monoclinic Ta3TiC3Si (Cm, #8), neutral C monovacancy (next to 3 Ta and 2 Ti), supercell size: 24 atoms by DFT (PBEsol) => density of states within about 0.4 eV of the Fermi energy 0.384 states/eV per atom
tetragonal Zr3Ge2 (P4/mbm, #127), Hf substitutional on Zr (6-fold site), doped with 16.7% hafnium by TM => density of states within about 0.4 eV of the Fermi energy 0.711 states/eV per atom
rhombohedral Nb2Cr3Al (R-3m, #166), neutral Nb-on-Cr antisite defect, supercell size: 24 atoms by DFT (LDA) => density of states within about 0.4 eV of the Fermi energy 0.669 states/eV per atom
Co2AuTe4 (I41/amd), neutral Te-on-Au antisite, 28-atom cell by HSE12s => density of states within about 0.4 eV of the Fermi energy 0.190 states/eV per atom
Pd3Sn (I4/mmm), neutral H interstitial, 32-atom cell by HSE12s => density of states within about 0.4 eV of the Fermi energy 0.279 states/eV per atom
V3Pd5 (Cmmm), Nb substituting for V (next to 8 Pd and 4 V), 1 in 12 by LDA (VWN) => density of states within about 0.4 eV of the Fermi energy 1.124 states/eV per atom
cubic Mg4Bi3 (I-43d, #220), neutral Bi-on-Mg antisite defect, supercell size: 28 atoms by DFT (PBEsol) => density of states within about 0.4 eV of the Fermi energy 0.462 states/eV per atom
Ti4CoBi2 (I4/mcm) by vdW-DF3-opt1 => density of states within about 0.4 eV of the Fermi energy 0.971 states/eV per atom
tetragonal Zr2AgIn (P4/mmm, #123), Cd substitutional on Ag, 1 out of 8 by DFT (r2SCAN) => density of states within about 0.4 eV of the Fermi energy 0.765 states/eV per atom
rhombohedral GdNiAl4Ge2 (R-3m, #166) by DFT (PBEsol) => density of states within about 0.4 eV of the Fermi energy 0.282 states/eV per atom, maximum local spin moment 6.955 μB
trigonal Ru4IrNi2 (P3m1, #156) by HSE12 => density of states within about 0.4 eV of the Fermi energy 0.600 states/eV per atom
tetragonal Ag4CuIn (P4/mmm, #123), neutral Ag monovacancy (12-fold site), supercell size: 24 atoms by r²SCAN+D3(BJ) => density of states within about 0.4 eV of the Fermi energy 0.295 states/eV per atom
ScCu5 (F-43m) by WC => density of states within about 0.4 eV of the Fermi energy 0.537 states/eV per atom
trigonal Sn4S5Te3 (P3m1, #156), Cl substitutional on S (site 4 of 5), 1 out of 15 by r²SCAN+D3(BJ) => density of states within about 0.4 eV of the Fermi energy 0.338 states/eV per atom
tetragonal TaRh4Al5 (P4/mmm, #123) by r²SCAN+rVV10 => density of states within about 0.4 eV of the Fermi energy 0.300 states/eV per atom
CaRhGa3 (I4mm), Si substituting for Ga (8-fold site), 1 in 15 by DFT (r2SCAN) => density of states within about 0.4 eV of the Fermi energy 0.443 states/eV per atom
trigonal Au3Cu4InSn8 (P3m1, #156), neutral Sn monovacancy (site 4 of 8), supercell size: 48 atoms by BEEF-vdW => density of states within about 0.4 eV of the Fermi energy 0.414 states/eV per atom
rhombohedral BaCoO3 (R-3m, #166), neutral Ba monovacancy (19-fold site), supercell size: 30 atoms by DFT (r2SCAN) => density of states within about 0.4 eV of the Fermi energy 0.410 states/eV per atom, DOS spin polarization near E_F -93.23 %, total spin magnetic moment of the cell 12 μB, maximum local spin moment 2.963 μB
rhombohedral Hf2Zr2MoC5 (R3m, #160), neutral Hf-on-Zr antisite defect (site 1 of 2), supercell size: 30 atoms by hybrid DFT (HSE06) (remark: doubtful: the cells may differ in a second way, such as a distortion that only some of them made, so their differences needn't come from the stated change) => density of states within about 0.4 eV of the Fermi energy 0.129 states/eV per atom
Pt6In8Si (R-3) by MS-B86bl => density of states within about 0.4 eV of the Fermi energy 0.241 states/eV per atom
Ba2MgPd4Sb3 (P-4m2), neutral C interstitial, 30-atom cell by hybrid DFT (HSE06) => density of states within about 0.4 eV of the Fermi energy 0.293 states/eV per atom
orthorhombic SrCuO2, Ag substitutional on Sr, 1 out of 8 by optB88-vdW => density of states within about 0.4 eV of the Fermi energy 0.166 states/eV per atom
hcp Ag, Sn substitutional, 1 out of 36 by hybrid DFT (HSE06) (remark: doubtful) => density of states within about 0.4 eV of the Fermi energy 0.226 states/eV per atom
cubic Ti2MoCo (Fm-3m, #225) by r²SCAN+SOC => density of states within about 0.4 eV of the Fermi energy 0.891 states/eV per atom
tetragonal RhPt3Zn4 (P4/mmm, #123), Pd substitutional on Pt (site 2 of 3), doped with 8.33% palladium by DFT (r2SCAN) => density of states within about 0.4 eV of the Fermi energy 0.240 states/eV per atom
monoclinic Hf10VSnSb4 (C2, #5), W substitutional on Hf (6-fold site), 1 out of 20 by DFT (PBEsol) => density of states within about 0.4 eV of the Fermi energy 0.780 states/eV per atom
monoclinic Mo2Si3C5 (Cm, #8), neutral Si-on-Mo antisite defect, supercell size: 30 atoms by r²SCAN+SOC => density of states within about 0.4 eV of the Fermi energy 0.238 states/eV per atom
U4Re7Si6 (Im-3m), neutral Si vacancy, 34-atom cell by hybrid DFT (HSE06) => density of states within about 0.4 eV of the Fermi energy 0.576 states/eV per atom
cubic ScNi4Ga (F-43m, #216), neutral Ga monovacancy, supercell size: 24 atoms by SCAN => density of states within about 0.4 eV of the Fermi energy 0.751 states/eV per atom
Hf3CP (Cmcm), S substituting for C, 1 in 6 by HSE12s => density of states within about 0.4 eV of the Fermi energy 0.280 states/eV per atom
tetragonal HfWTi2O8 (P-4m2, #115), N substitutional on O (next to 1 Ti and 2 W), doped with 6.25% nitrogen by TM (remark: doubtful: the cells may differ in a second way, such as a distortion that only some of them made, so their differences needn't come from the stated change) => density of states within about 0.4 eV of the Fermi energy 0.236 states/eV per atom
rhombohedral Sc3Hf5P8 (R-3m, #166) by TPSS => density of states within about 0.4 eV of the Fermi energy 0.345 states/eV per atom